Calculated properties

Hg3 Mg1 S2 Te2 [Pm], +1.6% (001) biaxial strain by SevenNet-l3i5 (machine-learned potential) => energy difference ΔE with respect to the unstrained lattice 2.643 meV atom⁻¹, direction-averaged in-plane stress σip (positive for tension) 0.851 GPa
ordered MgAs0.5P3.5 [P1], +2% (001) biaxial strain by r²SCAN => energy difference ΔE with respect to the unstrained lattice 5.725 meV atom⁻¹, direction-averaged in-plane stress σip (positive for tension) 2.215 GPa
I4 In1 K2 Na1 [P2/m], under uniaxial strain of +1.5% in the [010] direction by r2SCAN+rVV10 => energy difference ΔE with respect to the unstrained lattice 0.345 meV atom⁻¹, uniaxial stress σ (positive in tension) 0.183 GPa
Mg2CaBN3 [P63/mmc], -1% biaxial strain in the (0001) plane by MACE-MPA-0 (machine-learned potential) => energy difference ΔE with respect to the unstrained lattice 1.832 meV atom⁻¹, direction-averaged in-plane stress σip (positive for tension) -2.071 GPa
aluminum antimonide (AlSb) [P63/mmc], +1% (0001) biaxial strain by LDA (remark: doubtful) => energy difference ΔE with respect to the unstrained lattice 0.480 meV atom⁻¹
CdSn2I6 [C2/m], -1% uniaxial strain along [100] by r2SCAN+rVV10 => energy difference ΔE with respect to the unstrained lattice 0.199 meV atom⁻¹, uniaxial stress σ (positive in tension) -0.144 GPa
cubic niobium-tin, uniaxial ε_[111] = +2%, ε⊥ = 0 by MACE-MPA-0 (machine-learned potential) => energy difference ΔE with respect to the unstrained lattice 5.267 meV atom⁻¹, uniaxial stress σ (positive in tension) 4.416 GPa
Ba2 Br6 K1 Na1 [R3], (0001) biaxial strain, ε∥ = +1.5%, ε⊥ = 0 by optPBE-vdW => energy difference ΔE with respect to the unstrained lattice 1.922 meV atom⁻¹, direction-averaged in-plane stress σip (positive for tension) 0.539 GPa
Ca2 F6 Sr1 [P-31m], +0.8% (0001) biaxial strain by WC => energy difference ΔE with respect to the unstrained lattice 0.455 meV atom⁻¹, direction-averaged in-plane stress σip (positive for tension) 0.542 GPa
At3 Cs1 Rb2 [P-3m1], +1% (0001) biaxial strain by rSCAN => energy difference ΔE with respect to the unstrained lattice 0.353 meV atom⁻¹, direction-averaged in-plane stress σip (positive for tension) 0.103 GPa
MnP-type nickel germanide, under uniaxial strain of +3% in the [010] direction by HSE06 (remark: doubtful) => energy difference ΔE with respect to the unstrained lattice 5.346 meV atom⁻¹
CsCl-type TiRu, under +2.25% shear between [001] and [110] by PET-OMAD-S (machine-learned potential) => energy difference ΔE with respect to the unstrained lattice 1.891 meV atom⁻¹, shearing stress 1.895 GPa
Na1 P1 Rb2 [P63/mmc], -0.75% (0001) biaxial strain by PBEsol => energy difference ΔE with respect to the unstrained lattice 0.468 meV atom⁻¹, direction-averaged in-plane stress σip (positive for tension) -0.263 GPa
Mg1 S1 Se1 Zn1 [P-4m2], +2% (001) biaxial strain by r²SCAN => energy difference ΔE with respect to the unstrained lattice 3.676 meV atom⁻¹, direction-averaged in-plane stress σip (positive for tension) 1.265 GPa
Cd1 Mg1 S1 Se2 Zn1 [Cc], under uniaxial strain of -1.5% in the [010] direction by PBEsol => energy difference ΔE with respect to the unstrained lattice 0.949 meV atom⁻¹, uniaxial stress σ (positive in tension) -0.837 GPa
Al1 Cs1 S1 Se1 [Ama2], under uniaxial strain of +0.5% in the [001] direction by MS2 => energy difference ΔE with respect to the unstrained lattice -0.019 meV atom⁻¹, uniaxial stress σ (positive in tension) 0.054 GPa